DFT results

Formula; Symmetry; Theory; Result
HgBa2TeO6; C2/m, no. 12; DFT-HSE06; "calculated minimum direct band gap 2.81 eV; calculated band gap with SOC 2.10 eV"
SrY3Si4; P21/m; DFT-r2SCAN; "calculated density 4.21 g/cm^3; energy relative to competing phases 33 meV/atom; crystal binding energy relative to isolated atoms 4.88 eV/atom; D(EF) 0.49 per eV per atom"
CsYIr4Ge2Si2; P4/mmm; DFT-r2SCAN; formation enthalpy -0.8 eV/atom
AlRu2B2; Cmmm, no. 65; DFT-r2SCAN; "calculated density 7.93 g/cm^3; energy relative to competing phases 130 meV/atom; crystal binding energy relative to isolated atoms 6.09 eV/atom; D(EF) 0.32 per eV per atom"
Ge4Se7F2; C2, no. 5; DFT-HSE06; calculated band gap Eg 2.0 eV
Pt8GeB3; P-3m1, no. 164; DFT-r2SCAN; "modulus of rigidity 52 GPa; Young's modulus E 143 GPa"
SnTa2ZrC2; P-3m1, no. 164; a learned potential, on a structure that the potential relaxed and DFT didn't; "MLIP-relaxed volume (no DFT relaxation) 14.78 Å³ per atom; formation energy from a machine-learning potential on its own relaxed structure without DFT relaxation -0.688 eV/atom; machine-learned force field energy above the hull of competing phases (MLFF-optimised geometry, not optimised by DFT) 68 meV/atom"
Ba2Ta15O32; R-3; DFT-r2SCAN; "calculated density 9.30 g/cm^3; energy relative to competing phases -17 meV/atom; crystal binding energy relative to isolated atoms 7.39 eV/atom; D(EF) 0.20 per eV per atom"
Zr3HfC4; P-6m2, no. 187; DFT-r2SCAN; formation enthalpy -0.9 eV/atom
Th3Cu2S7; P21/c, no. 14; DFT-r2SCAN; "calculated density 6.02 g/cm^3; energy relative to competing phases 136 meV/atom; crystal binding energy relative to isolated atoms 5.54 eV/atom"
VAlO3; R-3, no. 148; DFT-r2SCAN; formation enthalpy -2.9 eV/atom
CdGeN2; Pna21, no. 33; DFT-r2SCAN; electronic part of the relative permittivity at the r²SCAN level 6.12